Calculated properties

hexagonal Hf6Sn2Si (space group No. 189) was studied in r²SCAN, where its wavelength (dip in reflectance) equals 400 nm and its reflectance (dip in reflectance) equals 40 %.
Within r2SCAN+U, Cu2PdF8 (space group P21/c) is found to have a formation energy of -1.7 eV/atom.
Within r²SCAN, Co3Ru (space group I4/mmm) is found to have a bulk modulus of 211 GPa.
Within r²SCAN, Sr2Mn2O4Se (space group Pnma) is found to have a mean Bader basin volume (Sr) of 18.5 Å³, a mean Bader basin volume (Mn) of 9.6 Å³, a mean Bader basin volume (O) of 14.7 Å³ and a mean Bader basin volume (Se) of 38.5 Å³.